First-principles data

- S4 Sn1 Ti1 in C2/m, 2D form, 2L: PBE electron work function 6.33 eV
- GaSb in I-4m2, (100) surface, 8.2 Å film: r2SCAN (remark: doubtful) electron work function 4.55 eV [observed: GaSb (F-43m): work function 4 eV (single crystal, (100) face, p-type)]
- Co1 Fe1 in Imma, (001) slab, thickness t = 4.0 Å: r2SCAN electron work function 4.76 eV
- orthorhombic PtSi in Pnma, (010) surface, 10.8 Å film: PBEsol electron work function 4.99 eV [observed: PtSi (Pnma): work function 4.97 eV]
- PtAl2 in I4/mcm, (100) surface, 6.1 Å film: r2SCAN electron work function 3.81 eV
- Ag$_2$GeO$_3$ (silver metagermanate) in Pmmn, (100) slab, thickness t = 7.6 Å: PBEsol electron work function 5.40 eV
- Sb$_2$Se$_3$ (antimony triselenide), substitutional tin on the antimony site in a sheet, 1/14 substitution: PBEsol electron work function 5.14 eV
- Co1 Fe2 Ni1 in P4/mmm, (110) slab, thickness t = 6.1 Å: LDA electron work function 5.17 eV
- ordered Ta$_{0.5}$Nb$_{0.5}$N in Imm2, (100) slab, thickness t = 8.7 Å: PBEsol electron work function 4.85 eV
- Bi1 Mg1, thin film exposing the (11-20) face, around 9 angstroms thick, outermost magnesium swapped out for lead: r2SCAN+D3(BJ) (remark: doubtful) electron work function 3.64 eV
- FePt (iron platinum) in R-3m, (11-20) slab, thickness t = 8.1 Å: PBEsol electron work function 4.86 eV
- La1 Sb1 Te1, thin film exposing the (100) face, ≈9-Å-thick layer with the outermost Te substituted by P, indices in the ordered crystal's lattice basis: PBE electron work function 4.27 eV
- rock-salt TiN in Fm-3m, (110) surface, 5.9 Å film: PBE electron work function 3.26 eV [observed: TiN (Fm-3m): work function 4.7 eV]
- hcp silver in P6$_3$/mmc, (11-20) slab, thickness t = 8.8 Å: PBE electron work function 4.14 eV [observed: Ag (phase not stated): work function 4.26 eV (relatively uncertain, photoemission)]
- C3 Nb2 Ta2 in R3m, (11-20) slab, thickness t = 6.2 Å: PBEsol electron work function 3.90 eV
- WC-type niobium nitride in P-6m2, (11-20) slab, thickness t = 5.9 Å: r2SCAN electron work function 4.07 eV [observed: NbN (phase not stated): work function 3.92 eV]